Computed values

PtAl2 (Fm-3m), fluorite-type structure, in tension along [110], other stresses relaxed by DFT-r2SCAN (remark: past the first instability in r2SCAN) -> volume change at 20% tensile strain 11.2 %, volume change at 21.2% tensile strain 11.6 %, volume change at 21.9% tensile strain 11.9 %
c-boron nitride, As dopant on a B site by G0W0@r²SCAN + r²SCAN relaxation energies (remark: an unsure finite-size correction; the host's gap may be too narrow; not converged with the cell's size; not checked against measurements) -> (+2/+1) defect level above the top of the valence band 4.43 eV
the reaction CH3OH* → CH3* + OH* on Ir(111) precovered with 13.6 F per nm², 1.03 nm² cell by RPBE//rev-vdW-DF2 (remark: not checked against measurements) -> energy change of the surface reaction, each species adsorbed on its own 0.90 eV
a-Al2O3 with a surface OH coverage of 7.2 per nm², reaction O-H* + MoCp2H2 → O-MoH2(C5H5)* + CpH (MoCp2H2 = bis(cyclopentadienyl)dihydridomolybdenum) at a full inhibitor layer of (dimethylamino)trimethylsilane (bound by SiMe3(NMe2) + H* → SiC3H9* + C2H7N; 2.7 per nm²), cell footprint 1.11 nm² by rev-vdW-DF2//r²SCAN+rVV10 (remark: not checked against measurements; from a constrained structure, not a true saddle; one patch of a glass that a learned potential made; the slab has a lower form) -> transition-state energy relative to the separated reactants 3.94 eV, transition-state energy relative to the adsorbed state 4.53 eV, ΔE‡ shift of the TS level by the inhibitor (inhibited − uninhibited, best site on each) 3.29 eV
niobium carbide (Fm-3m), dissolved Mo, element-rich limits at μ_i = μ_i(pure element) or where a vacancy formation energy reaches zero, other compounds neglected by optB86b-vdW on r²SCAN geometries (remark: not checked against measurements; this route is in doubt) -> equilibrium activation energy for diffusion by the interstitial mechanism, relative to its most stable site (Nb-rich limit) 9.36 eV, equilibrium activation energy for diffusion by the interstitial mechanism, relative to its most stable site (C-rich limit) 9.48 eV
dissociation step N2(a) → 2 N(a) over Mo(110) with an adlayer of 7.1 NH per nm², 1.12 nm² of surface per periodic cell by harmonic transition-state theory on r²SCAN+rVV10//rev-vdW-DF2 (remark: the same calculation in rev-vdW-DF2 missed its lab check on clean surfaces' barriers; the layer has a lower arrangement that the search missed; the layer rearranges into a higher form than its reference, and a lower one may exist; the search may have missed a lower arrangement of the layer; any barrier to entering the layer is left out) -> log10(s_r) at 300 °C, with s_r the reactive sticking coefficient without blocking by the layer -0.1
α-cristobalite SiO2(101) with 4.9 single silanols per nm², C atom (bonded to 3 H and C; one of 4 alike) of intact adsorbed Hf(OEt)4, coverage 0.61 per nm² by r²SCAN+rVV10 (remark: at best metastable, as a reacted form is lower) -> C–H bond length 1.09 Å, internuclear distance of the carbon-carbon bond 1.52 Å, Δz above the uppermost heavy atom of the adsorbate-free surface 3.3 Å
LaIr4B4 (P4_2/n), r2SCAN-relaxed structure by HSE06 + Boltzmann transport with a constant mean free path (remark: the same calculation in r2SCAN missed its lab check; so anisotropic that a polycrystal's value can lie far from the mean) -> apparent carrier density 1/(e·abs(⟨R_H⟩)) at 295 K 0.805 ×10²² cm⁻³, Hall mobility at 295 K normalized to a 1 nm mean free path 2.39 cm² V⁻¹ s⁻¹
baddeleyite-type hafnium oxide, pair made of a F dopant on an O site and H at an interstitial site, O site, CN = 3 (Hf), d_avg = 2.08 Å, M = 1 μB (q = -1), 0 μB (q = -2), metastable at q = -2 by HISS (remark: one charge is never the lowest (negative U); from an extrapolated curve; such barriers missed their lab check, and real ones can be far lower) -> Marcus barrier for conduction-band electron capture by the -1 charge state 0.19 eV
gas-phase dissociative ionization e⁻ + AlMe(SiH3) → AlMe + SiH3⁺ + 2 e⁻ by PBE0-D3(BJ)//ωB97X-D3(BJ) (remark: not checked against measurements) -> thermochemical onset at 0 K 9.82 eV
Ce-doped polar orthorhombic HfO2 (Pca2₁) with Ce on 6.25% of cation sites, film orientation (111), biaxial strain +1%, alloy model: one Hf30Ce2O64 SQS, domain state: single, tensor axes: 1 = long axis, 3 = P direction from the fluorite reference by DFT-PBEsol (remark: not checked against measurements) -> e33 piezoelectric coefficient -1.31 C/m2, e31 piezoelectric coefficient -1.80 C/m2, e32 piezoelectric coefficient -1.44 C/m2, e15 piezoelectric coefficient -0.26 C/m2, e24 piezoelectric coefficient 0.68 C/m2
titanium nitride (Fm-3m), B trapped at a vacancy of N, B coordinated by 6 Ti by r²SCAN+rVV10 on rescaled r²SCAN geometries (remark: not checked against measurements) -> E_b of interstitial B to the vacancy (no ZPE, E_b > 0 for attraction) 5.93 eV, E_b(B–vacancy) for interstitial B (positive = bound, incl. r²SCAN ZPE) 5.94 eV
4H-SiC(0001) covered with H, reaction H(g) + H* → H2(g) (abstraction by a radical) at a surface Si atom, cell cross-section 0.98 nm² parallel to the surface by ωB97M-V//r²SCAN+rVV10 (remark: not checked against measurements) -> adsorption energy before reaction (negative if bound) 0.06 eV, overall reaction energy, from separated reactants to separated products -0.53 eV, energy of the adsorbed products relative to the separated reactants, before desorption -0.57 eV, product desorption energy 0.04 eV
monoclinic zirconia, In dopant on a Zr site, spin-polarized, total moment 2 μB at charge state +1 and 1 μB at charge state 0 by DD-r²SCAN (remark: the same atoms are lower as another defect; the host itself traps this carrier about as well) -> (+1/0) defect level above the top of the valence band 0.86 eV, (+1/0) defect level below the bottom of the conduction band 5.15 eV
cleavage of the ZnCl–NSi2H6 bond in gas-phase ZnCl(NSi2H6) by ωB97M-V//ωB97X-D3(BJ) (remark: not checked against measurements) -> energy required to break the bond at T = 0 K 3.86 eV
amorphous In-Ga-Zn-O (In:Ga:Zn = 4:1:1), O atom (bonded to 4 In; 3.11 Å from the defect) at interstitial H (charge +1; as a hydroxyl; nearest metals In at 2.4 Å, In at 2.6 Å, In at 2.7 Å, Zn at 2.7 Å and In at 3.1 Å) by DFT-r2SCAN (remark: not checked against measurements; a learned potential made the glass; without the cell's charged background, about 0.2 eV higher per unit of positive charge; with the core hole its sign may differ) -> initial-state O 1s core-level binding energy shift relative to the O average in the defect-free film -0.15 eV, ΔE_B(O 1s, initial state) with respect to the same site in the defect-free cell 0.13 eV